Simulation summary

formula & system & theory & remark & ΔE$_{seg}$ (reference: same defect in bulk ZrO$_{2}$, negative = segregation favored) [eV] \\
\hline
diffusion of V_O along the (100) twin interface in monoclinic-phase ZrO$_{2}$ & q = 0 & HSE06 & the same calculation in r2SCAN missed its lab check; not relaxed in its magnetic state & 0.03 \\